Calculated properties

compound	space group	case	theory	remark	result	measured
Y3O2	R-3m	-	MACE-MPA-0 (machine-learned potential)	-	Hill shear modulus 50.32 GPa; polycrystalline Young's modulus (Hill) 126.5 GPa; second-order elastic constant C11 153.7 GPa; second-order elastic constant C12 56.11 GPa; second-order elastic constant C13 47.77 GPa; second-order elastic constant C33 167.8 GPa	-
Rh5Ni3	Cmmm	at the lattice parameters of Cu5Ni3	r²SCAN	-	near-Fermi-level density of states (DOS, window half-width ≈ 0.2 eV) 1.078 states/eV per atom; spin polarization near EF -16.36 %; largest on-site spin moment 0.793 μ_B	-
In4Al3As4P3	R3m	under 6 GPa pressure	r²SCAN	-	theoretical bandgap 0.97 eV	-
Co3Zn2B2	Cmmm	-	HSE06	doubtful: the cell isn't fully relaxed	E_form -0.13 eV per atom	-
TaTi5Fe2	P-4m2	-	r2SCAN-L	-	near-Fermi-level density of states (DOS, window half-width ≈ 0.2 eV) 1.382 states/eV per atom	-
Ti3Ru2Mg3	P-62m	at the lattice parameters of Ti3Ru2In3	PBEsol	-	near-Fermi-level density of states (DOS, window half-width ≈ 0.2 eV) 0.892 states/eV per atom	-
L12 TiCo3	-	uniaxially strained by -0.75% along [111]	PBEsol	-	mean nearest-neighbour distance 2.491 angstrom; shortest Ti–neighbor distance in the first coordination shell 2.491 angstrom	-
ordered HfTe0.25Se0.75	C2	-	PET-OMAD-S (machine-learned potential)	-	cell volume per atom 19.9 Å3/atom	-
Mg2ZrTiO6	P4/mmm	-	revTPSS	doubtful	hole conductivity effective mass (directional harmonic mean) 1.614 m_0	-
CoPt12Pd3	P4/mmm	-	MACE-MPA-0 (machine-learned potential)	-	incompressibility 234 GPa	-
WTi2Al3	Amm2	uniaxially strained by +1.2% along [001]	r²SCAN	-	theoretical bandgap 0.00 eV	-
NaBrF6	R-3m	-	PBE0	-	theoretical bandgap 5.43 eV	-
ordered TiRhGa0.5Al0.5	P-6m2	-	PBEsol	-	second-order elastic constant C33 303.8 GPa; second-order elastic constant C44 31.13 GPa; isotropic Poisson ratio (VRH) 0.354; speed of sound (longitudinal, polycrystalline) 5.761 km/s; polycrystalline transverse sound velocity 2.742 km/s; elastic Debye temperature θD 378.0 K	-
Pb3O4	Pbam	+0.5% uniaxial strain along [100]	HSE06	-	a 7.182 angstrom; cell parameter along the b axis 9.938 angstrom; unit-cell edge length c 3.438 angstrom; calculated density 9.278 g/cm^3; mean nearest-neighbour distance 2.204 angstrom; shortest O–neighbor distance in the first coordination shell 2.143 angstrom	unstrained Pb3O4 (P42/mbc): density 9070 kg/m³ (293 K)
TlNbF8	Amm2	-	SevenNet-0 (machine-learned potential)	-	E_form -2.45 eV per atom	-
TiCo2NiSi5	P3m1	-	PBEsol	-	cell volume per atom 13.1 Å3/atom	-